Relaxed structures from a DFT study of interstitial H at the prismatic ⟨a⟩ edge dislocation in Zr (P63/mmc)

They can include metastable forms and reference structures, such as a clean host or a free molecule. Learned potentials proposed many of the starting structures, and made any amorphous part.

The defect in the dipole's cell (HZr648), relaxed in PBEsol with the first 418 atoms held:
649
Lattice="42.8226 0 0 1.4974 33.2304 0 0 0 10.2462" pbc="T T T"
Zr 25.672 1.623 0.001
Zr 22.397 1.718 0.001
Zr 19.105 1.843 0.001
Zr 42.098 1.768 0.001
Zr 2.595 1.905 0.001
Zr 5.899 1.98 0.001
Zr 9.207 1.999 0
Zr 12.515 1.992 0
Zr 15.815 1.95 0.001
Zr 27.325 4.314 0.002
Zr 30.59 4.271 0.002
Zr 33.858 4.281 0.002
Zr 37.131 4.336 0.002
Zr 24.057 4.397 0.002
Zr 40.414 4.427 0.001
Zr 20.778 4.509 0.001
Zr 0.894 4.551 0.001
Zr 17.471 4.646 0.001
Zr 4.231 4.682 0.001
Zr 7.544 4.727 0
Zr 10.853 4.735 0
Zr 14.162 4.714 0.001
Zr 28.981 7.032 0.002
Zr 32.212 7.011 0.002
Zr 35.45 7.041 0.002
Zr 25.745 7.098 0.002
Zr 38.702 7.116 0.001
Zr 22.488 7.199 0.002
Zr 41.988 7.227 0.001
Zr 19.185 7.325 0.002
Zr 2.51 7.369 0
Zr 5.886 7.537 -0.001
Zr 15.815 7.493 0.002
Zr 9.193 7.571 0
Zr 12.492 7.559 0
Zr 27.467 9.833 0.002
Zr 30.615 9.784 0.002
Zr 33.768 9.786 0.002
Zr 36.917 9.84 0.002
Zr 24.33 9.92 0.002
Zr 40.05 9.937 0.001
Zr 21.213 10.041 0.002
Zr 43.151 10.082 0
Zr 18.153 10.219 0.001
Zr 3.355 10.304 0
Zr 6.324 10.525 0
Zr 15.158 10.459 0
Zr 9.267 10.57 -0.001
Zr 12.204 10.558 0.001
Zr 29.077 12.608 0.002
Zr 25.98 12.685 0.002
Zr 22.896 12.801 0.002
Zr 41.447 12.831 0.001
Zr 1.659 13.036 0
Zr 19.847 12.976 0.001
Zr 4.687 13.236 0
Zr 16.818 13.181 0.001
Zr 7.727 13.33 0
Zr 10.751 13.344 0
Zr 13.777 13.309 0.001
Zr 24.507 15.57 0.001
Zr 21.46 15.733 0.001
Zr 18.414 15.911 0.001
Zr 3.085 15.954 0
Zr 15.351 16.044 0
Zr 6.154 16.076 0
Zr 9.221 16.135 0
Zr 12.281 16.124 0
Zr 23.054 18.491 0.001
Zr 19.999 18.65 0.001
Zr 4.565 18.797 0
Zr 16.923 18.771 0
Zr 7.654 18.88 0
Zr 10.747 18.906 0
Zr 13.839 18.861 0
Zr 21.606 21.376 0
Zr 18.519 21.497 0
Zr 6.061 21.604 0
Zr 12.302 21.647 0
Zr 15.416 21.59 0
Zr 9.18 21.653 0
Zr 20.145 24.205 0
Zr 17.028 24.303 0
Zr 7.579 24.374 0
Zr 10.735 24.395 0
Zr 13.888 24.37 0
Zr 22.065 26.892 0
Zr 18.805 26.991 0
Zr 5.873 27.066 0.001
Zr 9.109 27.109 0
Zr 12.341 27.111 0
Zr 15.57 27.069 0
Zr 20.538 29.638 0
Zr 4.163 29.723 0.001
Zr 17.263 29.738 0
Zr 7.441 29.791 0
Zr 10.717 29.817 0
Zr 13.992 29.8 0
Zr 22.217 32.285 0.001
Zr 2.478 32.367 0.001
Zr 18.929 32.405 0.001
Zr 5.774 32.464 0.001
Zr 9.064 32.509 0
Zr 12.359 32.514 0
Zr 15.648 32.483 0.001
Zr 24.01 0.812 2.562
Zr 20.722 0.927 2.562
Zr 0.959 1.019 2.562
Zr 17.437 1.04 2.562
Zr 4.252 1.104 2.562
Zr 7.548 1.144 2.562
Zr 10.858 1.146 2.562
Zr 14.158 1.115 2.562
Zr 28.945 3.427 2.563
Zr 35.497 3.45 2.563
Zr 25.674 3.481 2.563
Zr 38.778 3.525 2.563
Zr 22.4 3.577 2.563
Zr 42.074 3.641 2.563
Zr 19.111 3.702 2.562
Zr 2.565 3.772 2.562
Zr 5.868 3.815 2.562
Zr 9.192 3.811 2.562
Zr 12.52 3.81 2.562
Zr 15.829 3.793 2.562
Zr 30.59 6.118 2.563
Zr 33.822 6.127 2.563
Zr 24.126 6.227 2.563
Zr 27.36 6.154 2.563
Zr 37.06 6.177 2.563
Zr 20.871 6.325 2.563
Zr 40.314 6.259 2.563
Zr 0.78 6.364 2.562
Zr 4.149 6.444 2.561
Zr 7.514 6.436 2.561
Zr 10.855 6.436 2.562
Zr 14.204 6.439 2.563
Zr 17.565 6.43 2.563
Zr 32.183 8.837 2.564
Zr 25.886 8.916 2.563
Zr 29.029 8.854 2.564
Zr 35.339 8.866 2.564
Zr 38.481 8.937 2.563
Zr 22.765 9.011 2.563
Zr 41.598 9.038 2.562
Zr 19.672 9.122 2.563
Zr 1.852 9.156 2.561
Zr 7.788 9.242 2.561
Zr 10.742 9.245 2.56
Zr 13.693 9.245 2.559
Zr 4.849 9.253 2.56
Zr 16.643 9.253 2.563
Zr 27.494 11.63 2.563
Zr 30.61 11.58 2.564
Zr 24.39 11.719 2.563
Zr 39.957 11.738 2.563
Zr 21.299 11.835 2.563
Zr 43.042 11.869 2.562
Zr 3.256 12.031 2.561
Zr 18.245 11.991 2.562
Zr 6.252 12.135 2.561
Zr 9.245 12.12 2.561
Zr 12.247 12.128 2.562
Zr 15.234 12.129 2.562
Zr 25.983 14.445 2.563
Zr 22.905 14.56 2.562
Zr 19.847 14.716 2.562
Zr 1.649 14.751 2.562
Zr 4.686 14.91 2.562
Zr 16.806 14.877 2.562
Zr 7.721 14.977 2.562
Zr 10.741 14.984 2.562
Zr 13.764 14.97 2.562
Zr 21.44 17.472 2.562
Zr 18.396 17.64 2.562
Zr 6.146 17.778 2.561
Zr 9.209 17.829 2.561
Zr 12.265 17.821 2.561
Zr 15.333 17.754 2.562
Zr 20.008 20.408 2.561
Zr 16.929 20.532 2.562
Zr 4.534 20.555 2.562
Zr 7.631 20.631 2.562
Zr 13.832 20.615 2.561
Zr 10.731 20.654 2.562
Zr 21.695 23.168 2.561
Zr 18.584 23.295 2.561
Zr 6 23.404 2.562
Zr 12.303 23.443 2.561
Zr 15.45 23.387 2.561
Zr 9.15 23.45 2.561
Zr 20.449 26.014 2.561
Zr 17.187 26.119 2.561
Zr 7.483 26.199 2.562
Zr 10.718 26.221 2.562
Zr 13.95 26.192 2.561
Zr 22.161 28.705 2.562
Zr 18.88 28.819 2.561
Zr 5.808 28.908 2.562
Zr 15.611 28.906 2.561
Zr 9.079 28.956 2.562
Zr 12.346 28.957 2.561
Zr 23.836 31.37 2.562
Zr 20.542 31.496 2.562
Zr 4.143 31.59 2.562
Zr 17.265 31.596 2.562
Zr 7.425 31.656 2.562
Zr 10.708 31.683 2.562
Zr 13.991 31.662 2.562
Zr 25.672 1.623 5.125
Zr 22.397 1.718 5.124
Zr 19.105 1.843 5.124
Zr 42.098 1.768 5.124
Zr 2.595 1.905 5.124
Zr 5.899 1.98 5.124
Zr 9.207 1.999 5.123
Zr 12.515 1.992 5.123
Zr 15.815 1.95 5.124
Zr 27.325 4.314 5.125
Zr 30.59 4.271 5.125
Zr 33.857 4.28 5.125
Zr 37.131 4.336 5.125
Zr 24.057 4.397 5.125
Zr 40.414 4.427 5.124
Zr 20.778 4.509 5.124
Zr 0.894 4.551 5.124
Zr 17.471 4.646 5.124
Zr 4.231 4.682 5.124
Zr 7.544 4.728 5.123
Zr 10.853 4.735 5.123
Zr 14.162 4.714 5.124
Zr 28.981 7.032 5.125
Zr 32.212 7.011 5.125
Zr 35.45 7.041 5.125
Zr 25.745 7.098 5.125
Zr 38.702 7.116 5.125
Zr 22.489 7.199 5.125
Zr 41.988 7.227 5.124
Zr 19.185 7.325 5.125
Zr 2.51 7.369 5.123
Zr 5.886 7.537 5.122
Zr 15.815 7.493 5.125
Zr 9.193 7.571 5.123
Zr 12.492 7.559 5.123
Zr 27.467 9.833 5.125
Zr 30.615 9.784 5.125
Zr 33.768 9.786 5.125
Zr 36.917 9.84 5.125
Zr 24.33 9.92 5.125
Zr 40.05 9.937 5.124
Zr 21.213 10.041 5.125
Zr 43.151 10.082 5.123
Zr 18.153 10.219 5.124
Zr 3.355 10.304 5.123
Zr 6.324 10.525 5.123
Zr 15.158 10.459 5.123
Zr 9.267 10.57 5.123
Zr 12.204 10.558 5.124
Zr 29.077 12.608 5.125
Zr 25.98 12.685 5.125
Zr 22.896 12.801 5.125
Zr 41.447 12.831 5.124
Zr 1.659 13.036 5.123
Zr 19.847 12.975 5.125
Zr 4.687 13.236 5.123
Zr 16.818 13.181 5.124
Zr 7.727 13.33 5.123
Zr 10.75 13.344 5.123
Zr 13.776 13.309 5.124
Zr 24.507 15.57 5.124
Zr 21.46 15.733 5.124
Zr 18.414 15.911 5.124
Zr 3.085 15.954 5.123
Zr 15.351 16.044 5.124
Zr 6.154 16.076 5.123
Zr 9.221 16.135 5.123
Zr 12.281 16.124 5.123
Zr 23.054 18.491 5.124
Zr 19.999 18.65 5.124
Zr 4.565 18.797 5.123
Zr 16.923 18.771 5.124
Zr 7.654 18.88 5.123
Zr 10.747 18.906 5.123
Zr 13.839 18.861 5.123
Zr 21.606 21.376 5.123
Zr 18.519 21.497 5.123
Zr 6.061 21.604 5.123
Zr 12.302 21.647 5.123
Zr 15.416 21.59 5.123
Zr 9.18 21.653 5.123
Zr 20.145 24.205 5.123
Zr 17.028 24.303 5.123
Zr 7.579 24.374 5.123
Zr 10.735 24.395 5.123
Zr 13.888 24.37 5.123
Zr 22.065 26.892 5.123
Zr 18.805 26.991 5.123
Zr 5.873 27.066 5.124
Zr 9.109 27.109 5.123
Zr 12.341 27.111 5.123
Zr 15.57 27.069 5.123
Zr 20.538 29.638 5.123
Zr 4.163 29.723 5.124
Zr 17.263 29.738 5.123
Zr 7.441 29.791 5.123
Zr 10.717 29.817 5.123
Zr 13.992 29.8 5.123
Zr 22.217 32.285 5.124
Zr 2.478 32.367 5.124
Zr 18.929 32.405 5.124
Zr 5.774 32.464 5.124
Zr 9.064 32.509 5.124
Zr 12.359 32.514 5.123
Zr 15.648 32.483 5.124
Zr 24.01 0.812 7.685
Zr 20.722 0.927 7.685
Zr 0.959 1.019 7.685
Zr 17.437 1.04 7.685
Zr 4.252 1.104 7.685
Zr 7.547 1.144 7.685
Zr 10.857 1.146 7.685
Zr 14.158 1.115 7.685
Zr 28.945 3.427 7.686
Zr 35.497 3.45 7.686
Zr 25.674 3.481 7.686
Zr 38.778 3.526 7.686
Zr 22.4 3.577 7.686
Zr 42.074 3.641 7.686
Zr 19.111 3.702 7.685
Zr 2.565 3.772 7.686
Zr 5.868 3.815 7.685
Zr 9.192 3.811 7.685
Zr 12.52 3.81 7.685
Zr 15.829 3.793 7.685
Zr 30.59 6.118 7.686
Zr 33.822 6.127 7.686
Zr 24.126 6.227 7.686
Zr 27.36 6.154 7.686
Zr 37.06 6.177 7.686
Zr 20.871 6.325 7.686
Zr 40.314 6.259 7.686
Zr 0.78 6.364 7.685
Zr 4.149 6.444 7.684
Zr 7.513 6.436 7.684
Zr 10.855 6.436 7.685
Zr 14.203 6.439 7.686
Zr 17.565 6.43 7.686
Zr 32.183 8.837 7.687
Zr 25.886 8.916 7.686
Zr 29.029 8.854 7.687
Zr 35.339 8.866 7.687
Zr 38.481 8.937 7.686
Zr 22.765 9.011 7.686
Zr 41.598 9.038 7.685
Zr 19.672 9.122 7.686
Zr 1.852 9.156 7.684
Zr 7.788 9.242 7.684
Zr 10.742 9.245 7.683
Zr 13.693 9.245 7.682
Zr 4.849 9.253 7.683
Zr 16.643 9.253 7.686
Zr 27.495 11.63 7.686
Zr 30.61 11.58 7.687
Zr 24.39 11.719 7.686
Zr 39.957 11.738 7.686
Zr 21.299 11.835 7.686
Zr 43.042 11.869 7.685
Zr 3.256 12.031 7.684
Zr 18.245 11.991 7.685
Zr 6.252 12.135 7.684
Zr 9.245 12.12 7.684
Zr 12.247 12.129 7.685
Zr 15.234 12.129 7.685
Zr 25.983 14.445 7.686
Zr 22.905 14.56 7.686
Zr 19.847 14.716 7.685
Zr 1.649 14.751 7.685
Zr 4.686 14.91 7.685
Zr 16.806 14.877 7.685
Zr 7.721 14.977 7.685
Zr 10.741 14.984 7.685
Zr 13.764 14.969 7.685
Zr 21.44 17.472 7.685
Zr 18.396 17.64 7.685
Zr 6.146 17.778 7.684
Zr 9.209 17.829 7.684
Zr 12.265 17.821 7.684
Zr 15.333 17.754 7.685
Zr 20.008 20.408 7.684
Zr 16.929 20.532 7.684
Zr 4.534 20.555 7.685
Zr 7.631 20.631 7.685
Zr 13.832 20.615 7.684
Zr 10.731 20.654 7.685
Zr 21.695 23.168 7.684
Zr 18.584 23.295 7.684
Zr 6 23.404 7.685
Zr 12.303 23.443 7.684
Zr 15.45 23.387 7.684
Zr 9.15 23.45 7.684
Zr 20.449 26.014 7.684
Zr 17.187 26.119 7.684
Zr 7.483 26.199 7.685
Zr 10.719 26.221 7.684
Zr 13.95 26.192 7.684
Zr 22.161 28.705 7.685
Zr 18.88 28.819 7.685
Zr 5.808 28.908 7.685
Zr 15.611 28.906 7.684
Zr 9.079 28.956 7.684
Zr 12.346 28.957 7.685
Zr 23.836 31.37 7.685
Zr 20.542 31.496 7.685
Zr 4.143 31.59 7.685
Zr 17.265 31.596 7.685
Zr 7.425 31.656 7.685
Zr 10.708 31.683 7.685
Zr 13.991 31.662 7.685
Zr 32.233 1.549 0.003
Zr 28.947 1.562 0.002
Zr 35.515 1.585 0.002
Zr 38.799 1.659 0.002
Zr 32.178 12.576 0.001
Zr 35.278 12.609 -0.001
Zr 38.373 12.695 0
Zr 30.639 15.404 0.001
Zr 27.572 15.464 0.002
Zr 39.817 15.59 0
Zr 42.859 15.772 0.001
Zr 32.16 18.249 0.002
Zr 26.093 18.334 0
Zr 29.136 18.254 -0.001
Zr 41.249 18.513 0.001
Zr 1.485 18.677 0.001
Zr 27.66 21.088 0.002
Zr 33.648 21.122 0.004
Zr 24.654 21.218 0.001
Zr 39.637 21.226 0.01
Zr 42.684 21.387 0.003
Zr 2.952 21.513 0.002
Zr 32.119 23.994 0.042
Zr 38.041 24.006 0.018
Zr 23.231 24.093 0
Zr 41.048 24.09 0.005
Zr 1.311 24.212 0.004
Zr 4.434 24.31 0.001
Zr 25.386 26.791 0
Zr 35.453 26.815 0.026
Zr 38.835 26.807 0.019
Zr 42.172 26.884 0.003
Zr 2.626 26.988 0.002
Zr 27.113 29.43 0.001
Zr 30.426 29.423 0
Zr 33.764 29.425 0.007
Zr 37.087 29.423 0.003
Zr 23.829 29.511 0.001
Zr 40.391 29.49 0.006
Zr 43.695 29.613 0.003
Zr 28.781 32.11 0
Zr 32.087 32.083 0.002
Zr 35.4 32.094 0.004
Zr 38.693 32.142 0.004
Zr 25.501 32.177 0.001
Zr 41.99 32.239 0.002
Zr 35.175 19.905 2.547
Zr 36.575 22.714 2.532
Zr 27.289 0.742 2.562
Zr 30.581 0.717 2.564
Zr 33.879 0.729 2.564
Zr 37.168 0.783 2.565
Zr 40.467 0.888 2.563
Zr 32.22 3.416 2.563
Zr 33.733 11.582 2.562
Zr 36.851 11.639 2.562
Zr 32.161 14.323 2.562
Zr 29.068 14.36 2.563
Zr 35.254 14.359 2.56
Zr 38.342 14.451 2.561
Zr 41.419 14.579 2.562
Zr 30.622 17.101 2.56
Zr 33.683 17.099 2.556
Zr 27.553 17.171 2.562
Zr 36.749 17.167 2.557
Zr 24.488 17.296 2.562
Zr 39.817 17.304 2.559
Zr 42.861 17.493 2.562
Zr 3.083 17.668 2.562
Zr 29.125 19.908 2.563
Zr 32.152 19.883 2.562
Zr 26.081 20.022 2.562
Zr 38.209 20.019 2.553
Zr 23.053 20.227 2.562
Zr 41.237 20.235 2.566
Zr 1.455 20.429 2.564
Zr 27.724 22.741 2.563
Zr 30.669 22.662 2.56
Zr 33.604 22.664 2.57
Zr 24.743 22.984 2.561
Zr 39.537 22.975 2.571
Zr 42.576 23.179 2.566
Zr 2.863 23.314 2.564
Zr 27.135 25.717 2.558
Zr 30.447 25.669 2.554
Zr 33.746 25.686 2.557
Zr 37.059 25.708 2.582
Zr 23.759 25.888 2.56
Zr 40.46 25.885 2.568
Zr 43.784 26.026 2.566
Zr 4.237 26.131 2.563
Zr 28.778 28.51 2.562
Zr 32.085 28.503 2.554
Zr 35.41 28.524 2.578
Zr 25.471 28.569 2.562
Zr 38.722 28.574 2.566
Zr 42.052 28.699 2.565
Zr 2.53 28.823 2.564
Zr 30.424 31.241 2.562
Zr 33.736 31.241 2.565
Zr 27.125 31.271 2.562
Zr 37.051 31.263 2.568
Zr 40.356 31.353 2.566
Zr 43.669 31.484 2.564
Zr 35.091 23.985 4.99
Zr 32.232 1.547 5.125
Zr 28.947 1.562 5.125
Zr 35.515 1.583 5.126
Zr 38.798 1.658 5.125
Zr 32.178 12.575 5.123
Zr 35.278 12.608 5.123
Zr 38.373 12.694 5.124
Zr 30.639 15.404 5.123
Zr 33.694 15.403 5.12
Zr 27.572 15.464 5.124
Zr 36.758 15.466 5.121
Zr 39.818 15.589 5.122
Zr 42.86 15.772 5.124
Zr 32.158 18.244 5.118
Zr 26.094 18.335 5.125
Zr 29.137 18.252 5.123
Zr 35.177 18.253 5.114
Zr 38.213 18.342 5.118
Zr 41.25 18.51 5.125
Zr 1.484 18.677 5.125
Zr 27.663 21.09 5.125
Zr 30.655 21.1 5.125
Zr 33.653 21.104 5.125
Zr 36.645 21.098 5.112
Zr 24.654 21.219 5.122
Zr 39.633 21.226 5.125
Zr 42.684 21.389 5.128
Zr 2.953 21.513 5.125
Zr 26.251 23.967 5.126
Zr 29.193 23.985 5.115
Zr 32.142 23.989 5.138
Zr 23.231 24.094 5.123
Zr 41.047 24.091 5.128
Zr 1.31 24.212 5.128
Zr 4.434 24.31 5.125
Zr 25.381 26.79 5.122
Zr 28.742 26.792 5.123
Zr 32.085 26.802 5.113
Zr 35.441 26.785 5.144
Zr 38.829 26.803 5.119
Zr 42.17 26.884 5.131
Zr 2.625 26.988 5.126
Zr 27.111 29.431 5.125
Zr 30.42 29.424 5.12
Zr 33.754 29.416 5.122
Zr 37.084 29.415 5.135
Zr 23.828 29.511 5.124
Zr 40.389 29.487 5.124
Zr 43.694 29.613 5.126
Zr 28.78 32.111 5.123
Zr 32.085 32.082 5.127
Zr 35.398 32.087 5.125
Zr 38.691 32.139 5.129
Zr 25.5 32.178 5.124
Zr 41.989 32.238 5.126
Zr 38.031 23.997 5.159
Zr 36.544 22.754 7.638
Zr 27.289 0.742 7.686
Zr 30.581 0.718 7.687
Zr 33.877 0.728 7.686
Zr 37.169 0.784 7.688
Zr 40.468 0.888 7.686
Zr 32.221 3.416 7.686
Zr 33.733 11.582 7.685
Zr 36.851 11.64 7.685
Zr 32.161 14.322 7.684
Zr 29.068 14.358 7.686
Zr 35.254 14.361 7.683
Zr 38.342 14.451 7.684
Zr 41.419 14.578 7.686
Zr 30.622 17.095 7.685
Zr 33.681 17.095 7.681
Zr 27.552 17.169 7.685
Zr 36.751 17.17 7.681
Zr 24.487 17.296 7.685
Zr 39.817 17.3 7.684
Zr 42.862 17.492 7.686
Zr 3.084 17.668 7.685
Zr 29.116 19.907 7.683
Zr 32.138 19.86 7.686
Zr 35.171 19.915 7.672
Zr 26.078 20.025 7.684
Zr 38.221 20.007 7.682
Zr 23.052 20.226 7.684
Zr 41.241 20.23 7.687
Zr 1.457 20.429 7.687
Zr 30.673 22.65 7.683
Zr 27.728 22.742 7.684
Zr 33.597 22.654 7.685
Zr 39.538 22.944 7.694
Zr 24.741 22.981 7.683
Zr 42.576 23.178 7.689
Zr 2.862 23.314 7.687
Zr 27.134 25.72 7.684
Zr 30.461 25.668 7.677
Zr 33.719 25.677 7.673
Zr 37.146 25.77 7.71
Zr 23.761 25.888 7.685
Zr 40.436 25.883 7.691
Zr 43.781 26.025 7.688
Zr 4.236 26.131 7.686
Zr 28.783 28.511 7.686
Zr 32.085 28.512 7.68
Zr 35.396 28.516 7.691
Zr 25.472 28.569 7.685
Zr 38.737 28.576 7.689
Zr 42.052 28.703 7.689
Zr 2.528 28.823 7.687
Zr 30.422 31.241 7.686
Zr 33.74 31.239 7.686
Zr 27.125 31.271 7.685
Zr 37.047 31.265 7.69
Zr 40.357 31.353 7.688
Zr 43.67 31.485 7.687
H 35.035 24.112 8.155
Zr 33.695 15.405 10.244
Zr 36.756 15.469 10.244
Zr 35.176 18.265 10.237
Zr 38.208 18.346 10.245
Zr 30.649 21.099 10.243
Zr 36.64 21.122 10.217
Zr 26.248 23.965 10.243
Zr 29.186 23.981 10.242
Zr 35.083 24.035 10.245
Zr 28.755 26.791 10.244
Zr 32.108 26.798 10.228
